Calculated properties

Q: What does r2SCAN give for F interstitial in amorphous Ga-Zn-O (Ga:Zn = 1:2) (total charge -1, fluoride configuration, first shell of F: 3 Zn at 2.04, 2.11 and 2.14 Å) (remark: a learned potential made the glass)?
A: The maximum harmonic wavenumber ν̃_max of the defect atoms, host held fixed is 328 1/cm and the Bader partial charge on that fluorine is -0.80 e.

Q: What does r2SCAN give for substitutional F on the O site in amorphous In-Ga-O (In:Ga = 3:1) (total charge +1, fluoride configuration, first shell of F: Ga/In/In at 1.95/2.27/2.36 Å) (remark: a learned potential made the glass)?
A: The maximum harmonic wavenumber ν̃_max of the defect atoms, host held fixed is 392 1/cm and the Bader partial charge on that fluorine is -0.80 e.

Task: estimate the r2SCAN result for oxygen interstitial (O_i) in a-In-Ga-Zn-O with In:Ga:Zn = 5:1:3 (charge -2, as an oxide ion, with O bonded to Zn at 1.93 Å, In at 2.06 Å, In at 2.10 Å) (remark: a learned potential made the glass).
Answer: maximum harmonic wavenumber ν̃_max of the defect atoms, host held fixed 593 1/cm and Bader partial charge on that oxygen -1.28 e

Q: What does r2SCAN give for a single F-for-O substitution in an amorphous InGaZnO₄ model obtained by cooling at 3 K ps⁻¹ (q = +1, Ga–F–In bridging fluoride, 2.11 Å to Ga and 2.19 Å to In) (remark: a learned potential made the glass)?
A: The maximum harmonic wavenumber ν̃_max of the defect atoms, host held fixed is 339 1/cm and the Bader partial charge on that fluorine is -0.80 e.

Q: What does r2SCAN give for chlorine interstitial (Cl_i) in a-In-Ga-Zn-O with In:Ga:Zn = 3:1:1 (charge -1, as a chloride ion, with Cl bonded to Ga at 2.47 Å, In at 2.68 Å, In at 2.92 Å) (remark: a learned potential made the glass)?
A: The maximum harmonic wavenumber ν̃_max of the defect atoms, host held fixed is 234 1/cm and the Bader partial charge on that chlorine is -0.68 e.

Q: What does r2SCAN give for substitutional Cl on the O site in amorphous In-Zn-O (In:Zn = 1:5) (charge -1, as a chloride ion, with two electrons trapped near it, with Cl bonded to Zn at 2.48 Å, Zn at 2.54 Å, Zn at 2.77 Å, In at 3.00 Å) (remark: a learned potential made the glass; the ion has left its site, so it's more like an interstitial near a neutral vacancy; in a larger cell the conduction band may take its electrons)?
A: The maximum harmonic wavenumber ν̃_max of the defect atoms, host held fixed is 199 1/cm and the Bader partial charge on that chlorine is -0.71 e.

Task: estimate the r2SCAN result for fluorine interstitial (F_i) in a-In-Ga-Zn-O with In:Ga:Zn = 1:2:1 (charge -1, as a fluoride ion, with F bonded to Zn at 1.97 Å, Ga at 1.99 Å, Zn at 2.10 Å) (remark: a learned potential made the glass).
Answer: maximum harmonic wavenumber ν̃_max of the defect atoms, host held fixed 442 1/cm and Bader partial charge on that fluorine -0.79 e